Simulation summary

- orthorhombic YSc3AlN5 (No. 44): DFT-PBEsol V/N 11.4 Å³ per atom
- Ta2MoSi2C5 (P3m1), P3m1 order with 36% unlike pairs: rMS-RPBEl (remark: doubtful: it includes the strain energy of another functional's geometry) ΔE relative to the P3m1 ordered structure (43% unlike pairs) -34.36 meV per atom
- orthorhombic RuIrO4 (No. 65), +3% uniaxial strain along [010]: PET-OMat-S (machine-learned potential) strain energy per atom 11.29 meV per atom, uniaxial stress σ (positive in tension) 10.88 GPa
- L12 Fe3Ge, +2% uniaxial strain along [001]: DFT (LDA) magnetic moment 1.41 μB per atom; vs experiment: unstrained Fe3Ge (cubic L1_2 (ε1), Pm-3m): saturation moment per atom 1.65 μB (0 K)
- tetragonal Ti2Co4AlIr (No. 123): MACE-MPA-0 (machine-learned potential) bulk modulus K 211 GPa
- B4 ZnO: DFT-PBEsol me* 0.14 m_e; vs experiment: electron mass 0.27 m_e (mean value)
- trigonal La2GeBr2 (No. 164): r²SCAN+D3(BJ) (remark: without LO-TO splitting) maximum zone-center phonon frequency (no LO-TO splitting) 185 cm⁻¹
- monoclinic CaSnCl4 (No. 12), +3.6% biaxial strain in the (100) plane, other dimensions held: RS-DDH computed direct band gap 4.921 eV